| compound | system | method | remark | equilibrium defect charge state across the full band gap of In0.5Ga0.5As [e] |
|---|---|---|---|---|
| As vacancy near the Al2O3/cation-terminated In0.5Ga0.5As(001) interface | d = 4.9 Å from interface 1 on the In0.5Ga0.5As side, upper In0.5Ga0.5As (001) face with cation termination contacting Al2O3, 2×Ga + 2×In coordination | HSE06 | one site in one model; shallow levels aren't counted; includes a wider rearrangement of the stack | 1 |